DFT results

Q: What does DFT-r2SCAN give for RuCoNi2(10-10) surface (space group R-3m, no. 166) (film 4.4 angstroms in thickness) (remark: doubtful: it includes the strain energy of another functional's geometry)?
A: The surface energy per unit area is 2.49 J/m2.